Simulation summary

PBEsol against the same mixture relaxed again predicts that PbNi₂Sc₂ in #65 (compare: mixture) has a formation energy with respect to competing phases (PBEsol) of -1 meV atom⁻¹.
PBEsol against the same mixture relaxed again predicts that Co₂HgS₄ in #227 (compare: mixture) has a formation energy with respect to competing phases (PBEsol) of 17 meV atom⁻¹.
PBEsol against the same mixture relaxed again gives ZrHf₂C₂ in #166 (compare: mixture) a formation energy with respect to competing phases (PBEsol) of 48 meV atom⁻¹.